DFT-LDA run on Cs2IrCl4I2 (space group #139) (remark: doubtful: it includes the strain energy of another functional's geometry) finished: formation energy = -1.56 eV/atom
r²SCAN+D3(BJ)-ATM+SOC run on Sc5Sb4S (space group #139), (110) surface plane, film thickness 11.4 Å finished: average DOS within approximately ±0.2 eV of the Fermi level = 0.259 states/eV per atom
r²SCAN run on In5GaP4Sb2 (space group Cm) finished: mean bond length at the Ga site for 4-fold coordination = 2.490 Å, mean bond length at the In site for 4-fold coordination = 2.649 Å
BEEF-vdW run on Ti6CSb2 (space group #225), (101) surface plane, film thickness 19.1 Å finished: work function = 4.13 eV
r²SCAN run on Pb3S2I2, (110) film, ~12 Å thick, indexed on the ordered crystal's axes finished: EA = 3.54 eV
GGA-PBEsol run on BaSi7P10 (space group P1) finished: formation energy = -0.31 eV/atom
MS-PBEl run on Sn3As2Se6 (space group #147), substitutional Sb impurity at the Sn site (6-fold site), sublattice concentration 1/9 (remark: doubtful: it includes the strain energy of another functional's geometry) finished: energy of substitution = 1.15 eV
HSE run on VPt3Zn2 (space group #123), (101) surface plane, film thickness 10.7 Å (remark: doubtful: it includes the strain energy of another functional's geometry) finished: surface energy γ = 2.00 J/m^2